rev-vdW-DF2 predicts that a bilayer of GaSe-type GaInS2 (S-In-Ga-S from the bottom) on GaSe-type GaInS2 (S-Ga-In-S from the bottom) in AbbA AccA stacking (atomic planes listed from the bottom, A/B/C for anions and a/b/c for cations) (remark: not checked against measurements) has an energy relative to AbbA BaaB stacking of 68.50 meV per unit cell and an interlayer spacing between the facing atomic planes of 3.626 Å.